Computed values

According to DFT-r2SCAN, a B_i center in quartz (silicon dioxide) (P3_221) (charge -1, C1 symmetry, local vibrational mode: the 2nd highest of 2, an asymmetric Si-B-Si stretch, in a phonon gap) (remark: its lab check passed, but had no case like this) has a harmonic frequency ω of 928 cm⁻¹ and an ω_harm (defect B: ¹¹B → ¹⁰B) of 959 cm⁻¹. According to r2SCAN+rVV10, the band of the antisymmetric Hf-N stretch of N bonded to two C and Hf (mixed with the rock of CH3 bonded to C; skeletal bend at N bonded to two C and Hf; one mode per cell) at the reacting site after the step Si-H* + Hf(NEtMe)4 → Si-Hf(NEtMe)3* + HNEtMe on H/Si(111) at 1 ML coverage (one H atop each surface Si) (1.2 nm² cell) (remark: the product may have lower forms) has a harmonic frequency ω of 582 cm⁻¹ and a harmonic frequency of the deuterated isotopologue (D replacing H) of 507 cm⁻¹.